- aqueous cleavage of the Ga-O bond of Ga(OH)2(H2O)-OIn(OH)2(H2O) (a cluster model of an oxide of In, Ga, Zn or Sn, such as IGZO or ITO) by HF with H3O⁺, 3 further explicit waters, etchant at 1 mol/L, its parts already together, a path on which the metal first binds the new group: ωB97M-V/SMD//B3LYP-D4 (remark: this method missed its lab check; includes the metal's uptake of water; the metal may hold too few waters; forms with a further bridge, which can be much lower, were left out) relative electronic energy of the product complex (separated reactants set to zero) -169.2 kJ mol⁻¹
- OH⁻-mediated Si–Ge bond scission in the SiGe model cluster Si(GeH3)F2-GeH3 in water, 3 further explicit waters, etchant at 1 mol/L, associative path: ωB97M-V/SMD//B3LYP-D4 (remark: this method missed its lab check) relative electronic energy of the product complex (separated reactants set to zero) -222.7 kJ mol⁻¹
- Si–O bond cleavage in Si(OSiH3)3-OH (a cluster model of SiO2) by HF together with H3O⁺ in aqueous solution, 3 further explicit waters, etchant at 1 mol/L, its parts already together, associative path: ωB97M-V/SMD//B3LYP-D4 (remark: this method missed its lab check) relative electronic energy of the product complex (separated reactants set to zero) -69.5 kJ mol⁻¹
- the aqueous cleavage of the B-O bond of B(OH)2-OSi(OH)3 (a cluster model of borosilicate glass) by H3PO4 with H3O⁺, 3 further explicit waters, etchant at 1 mol/L, its parts already together, associative path: ωB97M-V/SMD//B3LYP-D4 (remark: this method missed its lab check) relative electronic energy of the product complex (separated reactants set to zero) -29.8 kJ mol⁻¹
- reaction of Si(OH)3-NHSi(OH)3 (SiN cluster model) with liquid water to break the Si-N bond, 3 further explicit waters, in pure water, associative path: ωB97M-V/SMD//B3LYP-D4 (remark: this method missed its lab check) relative electronic energy of the product complex (separated reactants set to zero) -89.3 kJ mol⁻¹
- attack of OH⁻ in water that breaks the Si-Si bond of Si(OSiH3)3-SiH3 (a model cluster for native-oxide-covered silicon), 3 further explicit waters, etchant at 1 mol/L, associative path: ωB97M-V/SMD//B3LYP-D4 (remark: this method missed its lab check) relative electronic energy of the product complex (separated reactants set to zero) -195.8 kJ mol⁻¹
- the aqueous cleavage of the Si-Ge bond of Si(GeH3)F2-GeH3 (a cluster model of SiGe) by HF, 3 further explicit waters, etchant at 1 mol/L, associative path: ωB97M-V/SMD//B3LYP-D4 (remark: this method missed its lab check) relative electronic energy of the product complex (separated reactants set to zero) -133.7 kJ mol⁻¹
- aqueous cleavage of the Si-O bond of Si(CH=CH2)(OH)2-OSiH3 (a cluster model of a low-k film or a silane's monolayer) by HF, 3 further explicit waters, etchant at 1 mol/L, associative path: ωB97M-V/SMD//B3LYP-D4 (remark: this method missed its lab check) relative electronic energy of the product complex (separated reactants set to zero) -50.7 kJ mol⁻¹